First-principles data

| crystal | symmetry | case | functional | computed band gap E$_g$ [eV] |
|---|---|---|---|---|
| CuPt-ordered GaAlAs2 | R3m | +1.2% biaxial strain in the (0001) plane | HSE06@PBE | 1.1 |